| Formula | Space group | Case | Theory | Remark | Result |
|---|---|---|---|---|---|
| AgZnVO4 | I-4, #82 | +1.6% equibiaxial strain in (100), other strain components zero | HISS | without LO-TO splitting | top optical phonon 920 cm-1 |
| MgAlSiN3 | P21 | - | vdW-DF-cx | doubtful: it includes the strain energy of another functional's geometry | energy of formation -1.41 eV/atom |
| YLuCo4Ge4 | Cmmm, #65 | - | DFT (PBEsol) | - | volume 15.0 Å³/atom |
| Hf2GeS4Se2 | Cm, #8 | - | N12 | - | mean electron mass 0.76 m_e |